Simulation summary

Within r2SCAN+rVV10, a shorted SrRuO₃(001)/BaTiO₃(001)/SrRuO₃(001) MFM stack (tetragonal P4mm ferroelectric, SrO electrode termination) (17 cation planes thick, ending in TiO2, cubic perovskite SrRuO3 strained to fit the film, abrupt single-domain model, with Al in place of all the outermost cations at its top interface, polarized toward the top interface, planes counted from the interface that the polarization points away from) (remark: not checked against measurements) is found to have a mean cation Bader charge in cation plane 1 of 2.30 e, a mean cation Bader charge in cation plane 2 of 1.56 e, a mean cation Bader charge in cation plane 3 of 2.29 e, a mean cation Bader charge in cation plane 4 of 1.56 e, a mean cation Bader charge in cation plane 5 of 2.29 e and a mean cation Bader charge in cation plane 6 of 1.56 e.
Within r2SCAN+rVV10, a shorted capacitor of wurtzite Ga0.67Sc0.33N (0001) between Al(111) electrodes (8 cation planes thick, ordered alloy with zigzag chains of the rarer cation, fcc Al strained to fit the film, single domain, planes counted from the interface that the polarization points away from) (remark: not checked against measurements; an electrode reconstructed; an interface reacted) is found to have a mean cation Bader charge in cation plane 1 of 0.38 e, a mean cation Bader charge in cation plane 2 of 1.68 e, a mean cation Bader charge in cation plane 3 of 1.70 e, a mean cation Bader charge in cation plane 4 of 1.69 e, a mean cation Bader charge in cation plane 5 of 1.70 e and a mean cation Bader charge in cation plane 6 of 1.70 e.
Within r2SCAN+rVV10, the short-circuited Re/wz-GaN/Re heterostructure with all layers (0001)-oriented (8 cation planes thick, hcp Re strained to fit the film, abrupt single-domain model, planes counted from the interface that the polarization points away from) (remark: not checked against measurements) is found to have a mean cation Bader charge in cation plane 1 of 1.58 e, a mean cation Bader charge in cation plane 2 of 1.62 e, a mean cation Bader charge in cation plane 3 of 1.62 e, a mean cation Bader charge in cation plane 4 of 1.62 e, a mean cation Bader charge in cation plane 5 of 1.62 e and a mean cation Bader charge in cation plane 6 of 1.62 e.
a ferroelectric o-phase (Pca21) Hf₀.₅Zr₀.₅O₂ (111) layer between two grounded Ru (0001) contacts (6 cation planes thick, ordered alloy, hcp Ru strained to fit the film, abrupt single-domain model, polarization counted from cubic fluorite, with 1/2 O removed and 1/2 N added for each outermost cation at its top interface, polarized toward the top interface, planes counted from the interface that the polarization points away from) was studied in r2SCAN+rVV10 (remark: not checked against measurements), where its mean cation Bader charge in cation plane 1 equals 2.57 e, its mean cation Bader charge in cation plane 2 equals 2.67 e, its mean cation Bader charge in cation plane 3 equals 2.67 e, its mean cation Bader charge in cation plane 4 equals 2.67 e, its mean cation Bader charge in cation plane 5 equals 2.67 e and its mean cation Bader charge in cation plane 6 equals 2.45 e.